Calculated properties

Within r2SCAN ΔSCF on r2SCAN+rVV10 geometries, a Hf atom (bonded to 4 N, and to 2 O of the surface) of intact adsorbed Hf(NEtMe)4 on clean (-111)-oriented monoclinic ZrO2 surface (adsorbed at an areal density of 0.75/nm²) (remark: its lab check passed, but had no case like this; its calibration, in a metal, may not carry over; less sure for a transition metal in a compound) is found to have a Hf 4f7/2 core ionization energy (relative to the vacuum level of the surface with no adsorbate, calibrated using one experimental peak) of 20.49 eV.

Within RPBE//r2SCAN+rVV10, the removal of one surface atom as SiH2(g) on initially bare Si(100), with buckled dimers (p(2×2)), after adsorbing 3.4 H per nm² (1.18 nm² cell) (remark: not checked against measurements; an upper bound) is found to have an energy required for removal at the least strongly held site found, any ligands being taken from the surface of 5.54 eV.